DFT results

PBEsol0 gives Pb₂ZrTiO₆ (P4/mmm) (initial structure: P4/mmm) (remark: doubtful: the step to a band edge, which was taken from another method's bands, may not hold here) a calculated band gap of 4.2 eV. DFT-PBE gives HfZrTi2O8 (C222) (-1.5% uniaxial strain along [010]) a strain energy per atom of 1.221 meV per atom and a uniaxial stress (tension positive) of -1.864 GPa. vdW-DF-cx predicts that InGaS₂ (P6̄m2) has a volume per atom of 24 Å^3/atom. DFT (LDA) predicts that Cs2CdPbI6 (Fm-3m) has a bulk elastic modulus of 25 GPa. DFT (LDA) predicts that Ga₂TeSe (R3m) has a bulk elastic modulus of 30 GPa. PET-MAD-S 1.6 (machine-learned potential) gives BeCd₂ZnSe₄ (Pm) ((100) in-plane biaxial strain of -0.75%) a volume per atom of 24 Å^3/atom. DFT-r2SCAN predicts that TiHf₂NbC₄ (C2/m) has a minimum distance from Hf to its nearest neighbors of 2.274 angstrom and a maximum first-shell bond length around hafnium of 2.310 angstrom. PBE+D3(BJ) gives I-AuBr (I41/amd) (+3.6% shear strain between [001] and [100]) an electron effective mass of 0.19 m0. DFT-PBE predicts that BaSrHfZrO₆ (Pmmm) (applied [001]–[010] shear of +1.5%) (remark: doubtful: the cells may differ in a second way, such as a distortion that only some of them made, so their differences needn't come from the stated change) has a directionally averaged hole effective mass (harmonic mean) of 1.189 m0. PET-MAD-S 1.6+D3(BJ) (machine-learned potential) gives Y₂Sc₂AlN₅ (Cm) (-3.6% strain along [100], no Poisson relaxation) a strain energy per atom of 19.43 meV per atom and a uniaxial stress (tension positive) of -15.00 GPa. DFT-r2SCAN gives SnSi₄C₅ (P3m1) a volume per atom of 11 Å^3/atom. DFT-PBE gives MnFe₄ (I4/mmm) ((001) in-plane biaxial strain of -1%) (remark: doubtful) a relative change in the (001) interplanar spacing of 0.751 %. DFT-r2SCAN predicts that MnS (P6₃/mmc) (external pressure of 2 GPa) has a density of states within about 0.2 eV of the Fermi energy of 0.693 states/eV per atom, an average electron speed at the Fermi level of 2.982 10⁵ m/s, a spin polarization near the Fermi level of -19.05 % and a maximum local spin moment of 2.768 Bohr magnetons. As measured, MnS (α, Fm-3m) at ambient pressure has an ordered moment of 5 μB (for Mn, 4.2 K). r2SCAN+rVV10 gives a sheet of CoC2N2S2 a magnetization M of 0.1 Bohr magnetons per atom. DFT (LDA) gives HfSn₂SiO₈ (Cmm2) (uniaxial [010] strain of -2.25%) a directionally averaged hole effective mass (harmonic mean) of 1.663 m0. DFT-PBE predicts that LaFeSe3 (Pm-3m) has a ρ_calc of 6.307 g cm⁻³, an average distance from each atom to its closest neighbor of 2.623 angstrom, a unit cell dimension a of 4.844 angstrom and a ⟨dNN⟩ (Se site, 2-fold coordination) of 2.422 angstrom. DFT-PBEsol gives TiTaSiGe (Pmmm) ((001) in-plane biaxial strain of +0.75%) a volume per atom of 16 Å^3/atom. DFT-PBEsol gives CPb₂O₆ (C2) a formation energy of -0.9 eV/atom. DFT-PBEsol predicts that Pb3Se2Te (C2/c) has a volume per atom of 30 Å^3/atom. HSE06@PBE predicts that Al₃P₂As (P3m1) has a calculated band gap of 2.0 eV. DFT-PBE predicts that LiNbO3 (C2/m) (+2% biaxial strain in the (001) plane, other dimensions held) has a strain energy per atom of 7.267 meV per atom and an average in-plane stress (tensile positive) of 4.614 GPa. DFT (LDA) gives Cs₃Rb₂Cl₅ (P4/mmm) a volume per atom of 30 Å^3/atom. DFT-PBE predicts that ReB2-type WB2 (P63/mmc) (remark: doubtful: it includes the strain energy of another functional's geometry) has a formation energy of -0.4 eV/atom. HSE06@PBE gives β-tridymite SiO₂ (P6₃/mmc) (external pressure of 4 GPa) a calculated band gap of 7.3 eV. Experiment gives SiO2 (quartz, P3121) at ambient pressure a band gap of 9.0 eV (approximate).